DFT results

monoclinic ZrO2(010) between TiN(001) electrodes, Zr atom (bonded to 4 O at 2.02 to 2.17 Å and 1 N at 2.22 Å; 2.0 Å from the defect's centre; 2.3 Å into the monoclinic ZrO2(010) from the electrode's outer plane) at an O vacancy (2.0 Å into the monoclinic ZrO2(010) from the electrode's outer plane) in a stack
functional: LAK ΔSCF on r2SCAN geometries
remark: atoms' shifts narrowly missed their lab check; one small model of the interface; the stack has a lower, rebuilt form; the stack's own moments are left out; a final state screened by an electron from the metal, up to 1 eV under the poorly screened one; the oxide's binding energies are probably too high
shift in Zr 3d core-electron binding energy (CEBE) on going from ZrF<sub>4</sub> gas (vacuum-level zero) to the solid (Fermi-level zero): -9.88 eV